Computed values

We ran PBEsol on r2SCAN+rVV10 geometries on an antipolar Pbca HfO2 (011) slab in vacuum (12 cation layers) (indexing cell: 10.0 × 5.2 × 5.0 Å, adsorbates: none) (remark: not checked against measurements) and found that its surface energy (mean of both faces) is 1.80 J/m², its energy relative to the bulk monoclinic (P21/c) phase is 381.1 meV per cation, its energy of the crystal that it was cut from relative to the bulk monoclinic (P21/c) phase is 42.3 meV per cation and its magnitude of the difference between its faces' vacuum levels is 0.00 eV.